{"compound": "amorphous InGaZnO4 (cooled at 3 K/ps)", "system": "Zn atom (bonded to 5 O; 2.92 Å from the defect) at an O vacancy holding one H (charge -1; as H on metal; the missing O was bonded to 2 In, 1 Ga and 1 Zn; nearest metals In at 1.3 Å, In at 2.1 Å, Ga at 2.3 Å, Zn at 2.7 Å and Ga at 3.4 Å)", "method": "LAK on r²SCAN geometries", "remark": "such values missed their lab check; a learned potential made the glass; metals trap two of the electrons, and in HSE06 such forms are almost never as stable as charge +1", "quadrupole coupling C_Q of ⁶⁷Zn [MHz]": -26.8}